[r²SCAN+rVV10] Zn3InBi3 (P-62m): calculated band-gap energy = 0.00 eV
[HSE06] Sr3Al2O6 (tristrontium aluminate) (I4/mmm): calculated band-gap energy = 3.65 eV; vs measured: Sr3Al2O6 (Pa-3): band gap = 6.3 eV
[r²SCAN+rVV10] Ti2MnNiSi2 (Pmn21), (011) face: surface energy σ = 2.55 J m-2
[r²SCAN] CrB-type manganese monoboride, (130) face: surface energy σ = 3.01 J m-2
[r²SCAN] PdInF5 (C2/c): calculated Eg (direct) = 1.45 eV
[r²SCAN] Zr3O2 (Cmc21): heat of formation = -2.34 eV per atom
[r²SCAN] Co3Cu3H2 (P-3m1): magnetization M = 0.00 μB per atom
[r²SCAN] CaNiB (P4/nmm), ISPIN = 1: atomic volume = 16.8 Å3/atom
[r²SCAN+rVV10] InSb (indium monoantimonide) (Pa-3): heat of formation = -0.13 eV per atom; vs measured: InSb (zincblende, F-43m): formation enthalpy = -30.5 kJ/mol (300 K)
[r²SCAN] Ti3AlN (Cmcm): magnetization M = 0.00 μB per atom
[r²SCAN] Mn11W3N14 (C2): shear modulus G = 48 GPa, modulus of elasticity in tension = 129 GPa
[r²SCAN] Ti5Ge (P63/mmc) (remark: the magnetic order is undecided): magnetization M = 0.00 μB per atom
[HSE06] Mg2ZrSe4 (Cmmm): calculated Eg (direct) = 1.53 eV, calculated band-gap energy (incl. SOC) = 1.37 eV
[r²SCAN] orthorhombic nickel monosilicide (Pnma): shear modulus G = 92 GPa, modulus of elasticity in tension = 236 GPa; vs measured: NiSi (Pnma): Young's modulus = 132 GPa (average in polycrystalline thin film)
[r²SCAN] Nb3V2Ge (P1): maximum local magnetic moment = 0.96 μ_B, magnetic polarization J = 0.00 T, magnitude of the spin polarisation of the Fermi-level density of states = 0.00 %
[the RPA on the rivals' mixture (on r²SCAN's orbitals)] ScRhB (P-62m): E_RPA(compound) − E_RPA(competing phases) = 98 meV/atom